First-principles data

When Ge₂LaPd₂Sc (space group #164) is calculated with r²SCAN, the ⟨V_Bader⟩(La) is 22.9 Å^3, the ⟨V_Bader⟩(Sc) is 10.6 Å^3, the ⟨V_Bader⟩(Pd) is 21.8 Å^3 and the ⟨V_Bader⟩(Ge) is 21.2 Å^3.

When Y2Rh5ZnGa2 (space group P4/mbm) is calculated with r²SCAN, the calculated band gap is 0.0 eV.

When yttrium dititanate (space group #4) is calculated with r2SCAN + SOC, the valence-band spin splitting is 0.00 meV and the energy separation of the spin-split conduction bands is 1 meV.

We ran r²SCAN on Ag₂Li₃NpS₆ (space group #12) and found that its Vzz at the Ag nucleus is 1.81 ×10²¹ V/m² and its asymmetry parameter of the electric field gradient at Ag is 0.72.